{"formula": "Cs₂H₆TeO₆Cl₂", "sg": "P2₁/c, No. 14", "case": "electron carriers", "xc": "r2SCAN + SOC", "thermoelectric power at 300 K and a carrier density of 1e+21 cm⁻³ [uV/K]": -20}
{"formula": "BaCa2S3", "sg": "P-3m1", "case": "holes", "xc": "HSE06 + SOC", "thermoelectric power at 300 K and a carrier density of 1e+21 cm⁻³ [uV/K]": 59}
{"formula": "SrSnP", "sg": "P4/nmm, No. 129", "case": "electron carriers", "xc": "r2SCAN + SOC", "remark": "The undoped crystal's own electrons and holes change the coefficient by 10 μV/K or more up to 10²¹ per cm³ at 300 K, up to 10²¹ at 600 K and up to 10²¹ at 900 K, and the second set's often at heavier doping and lower temperature too. Those values hang on the overlap, and on giving electrons and holes the same relaxation time. r2SCAN can close a real gap. HSE06 gives these bands no gap", "thermoelectric power at 300 K and a carrier density of 1e+18 cm⁻³ [uV/K]": -2, "thermoelectric power at 300 K and a carrier density of 1e+19 cm⁻³ [uV/K]": -2, "thermoelectric power at 300 K and a carrier density of 1e+20 cm⁻³ [uV/K]": -2}
{"formula": "titanium diphosphide", "sg": "Pnma, No. 62", "case": "electron carriers", "xc": "r2SCAN + SOC", "remark": "The undoped crystal's own electrons and holes change the coefficient by 10 μV/K or more up to 10²¹ per cm³ at 300 K, up to 10²¹ at 600 K and up to 10²¹ at 900 K, and the second set's often at heavier doping and lower temperature too. Those values hang on the overlap, and on giving electrons and holes the same relaxation time. r2SCAN can close a real gap", "thermoelectric power at 300 K and a carrier density of 1e+19 cm⁻³ [uV/K]": -5, "thermoelectric power at 300 K and a carrier density of 1e+20 cm⁻³ [uV/K]": -7}